Computed values

DFT (r2SCAN) predicts that BaCaZn2Ge2 in P-3m1 has a mean imaginary dielectric constant ε₂ due to interband transitions at wavelengths of 800 to 2500 nm of 11.

DFT (r2SCAN) gives Sc6As2Te3S in C2/m a mean imaginary dielectric constant ε₂ due to interband transitions at wavelengths of 800 to 2500 nm of 11.

DFT (r2SCAN) gives hexagonal Zn6TaZr2 in P6/mmm, hexagonal a mean imaginary dielectric constant ε₂ due to interband transitions at wavelengths of 800 to 2500 nm of 24.

DFT (r2SCAN) gives monoclinic RhSr2Ge2 in C2/m, monoclinic a mean imaginary dielectric constant ε₂ due to interband transitions at wavelengths of 800 to 2500 nm of 18.

DFT (r2SCAN) predicts that hexagonal Mg6Sr2Ge3 in P-62m, hexagonal has a mean imaginary dielectric constant ε₂ due to interband transitions at wavelengths of 800 to 2500 nm of 18.

r2SCAN+rVV10 predicts that BaAu2SbAs in P21/m has a mean imaginary dielectric constant ε₂ due to interband transitions at wavelengths of 800 to 2500 nm of 28.

DFT (r2SCAN) predicts that orthorhombic NiTa3B3 in Cmcm, orthorhombic has a mean imaginary dielectric constant ε₂ due to interband transitions at wavelengths of 800 to 2500 nm of 33.

DFT (r2SCAN) predicts that monoclinic SnPt9Sb2 in P2/m, monoclinic has a mean imaginary dielectric constant ε₂ due to interband transitions at wavelengths of 800 to 2500 nm of 27.

DFT (r2SCAN) predicts that hexagonal GaNi3Ta2 in P63/mmc, hexagonal has a mean imaginary dielectric constant ε₂ due to interband transitions at wavelengths of 800 to 2500 nm of 49.

DFT (r2SCAN) gives monoclinic Sn2Zn2Ba3 in C2/m, monoclinic a mean imaginary dielectric constant ε₂ due to interband transitions at wavelengths of 800 to 2500 nm of 16.

DFT (r2SCAN) predicts that tetragonal SnScLa in P4/nmm, tetragonal has a mean imaginary dielectric constant ε₂ due to interband transitions at wavelengths of 800 to 2500 nm of 15.

DFT (r2SCAN) predicts that tetragonal Pd5Ti3 in P4/mmm, tetragonal has a mean imaginary dielectric constant ε₂ due to interband transitions at wavelengths of 800 to 2500 nm of 25.

DFT (r2SCAN) gives tetragonal ordered Ta0.5Nb0.5GeAs in P4mm, tetragonal a mean imaginary dielectric constant ε₂ due to interband transitions at wavelengths of 800 to 2500 nm of 14.

DFT (r2SCAN) gives hexagonal Ga3NiY3Ge2 in P-62m, hexagonal a mean imaginary dielectric constant ε₂ due to interband transitions at wavelengths of 800 to 2500 nm of 21.

r2SCAN+rVV10 gives monoclinic ZnY6Te5 in C2/m, monoclinic a mean imaginary dielectric constant ε₂ due to interband transitions at wavelengths of 800 to 2500 nm of 12.

DFT (r2SCAN) gives orthorhombic SnGaAg2Sr in Imm2, orthorhombic a mean imaginary dielectric constant ε₂ due to interband transitions at wavelengths of 800 to 2500 nm of 20.

DFT (r2SCAN) predicts that Zr2Zn3Al in Pmm2 has a mean imaginary dielectric constant ε₂ due to interband transitions at wavelengths of 800 to 2500 nm of 25.

DFT (r2SCAN) predicts that tetragonal Sn2Ru in I4/mcm, tetragonal has a mean imaginary dielectric constant ε₂ due to interband transitions at wavelengths of 800 to 2500 nm of 28.

DFT (r2SCAN) gives BaCaAuSi3 in Fmmm a mean imaginary dielectric constant ε₂ due to interband transitions at wavelengths of 800 to 2500 nm of 14.

DFT (r2SCAN) gives La3Rh4Si2 in C2/m a mean imaginary dielectric constant ε₂ due to interband transitions at wavelengths of 800 to 2500 nm of 31.

DFT (r2SCAN) gives Co4Ni4Rh in I4/mmm a mean imaginary dielectric constant ε₂ due to interband transitions at wavelengths of 800 to 2500 nm of 45.

DFT (r2SCAN) predicts that trigonal Cu2SmLiP2 in P-3m1, trigonal has a mean imaginary dielectric constant ε₂ due to interband transitions at wavelengths of 800 to 2500 nm of 13.

DFT (r2SCAN) gives Ta4BAs in P4/mcc a mean imaginary dielectric constant ε₂ due to interband transitions at wavelengths of 800 to 2500 nm of 44.

DFT (r2SCAN) gives monoclinic SnPtSb in P21/c, monoclinic a mean imaginary dielectric constant ε₂ due to interband transitions at wavelengths of 800 to 2500 nm of 14.